We ran GGA-PBEsol on a neutral Zn vacancy in YRh2Zn3 (space group P6/mmm) (36-atom cell, from the pure elements) and found that its defect formation energy is 2.02 eV.
We ran HSE06 hybrid DFT on Pd₃Al (101) (space group #140) (d_slab = 6.7 Å) and found that its calculated band gap is 0.00 eV.
We ran PET-OMAD-S (machine-learned potential) on a neutral barium-on-magnesium antisite in Ba₂Mg₃Al (space group #166) (pure-element reservoirs, 24-atom supercell) and found that its defect formation energy is 0.58 eV.
We ran GGA-PBEsol on Pt₄NiAl₂Co₃ (space group #38) and found that its energy of formation is -0.44 eV/atom.
We ran BLYP on Zr₆AlGaSe₂ (space group #38) and found that its density of states within about 0.4 eV of the Fermi level is 0.653 states/eV per atom.
When a neutral Cu-on-La antisite (12-fold site) in La3PdCu3 (space group Imm2) (35-atom cell, from the pure elements) is calculated with GGA-PBEsol, the defect formation energy is 3.05 eV.
We ran r2SCAN meta-GGA on a neutral titanium-site vacancy (site 1 of 3) in TiWCN (space group #143) (calculated in a cell of 36 atoms) and found that its mean outward shift of the defect site's first shell of neighbours is 0.053 Å and its largest shift of a host atom is 0.123 Å.
When HfTiNbN₃ (112̄0) (space group #156) (d_slab = 9.3 Å) is calculated with MS0 (remark: doubtful: it includes the strain energy of another functional's geometry), the surface energy is 2.45 J/m2.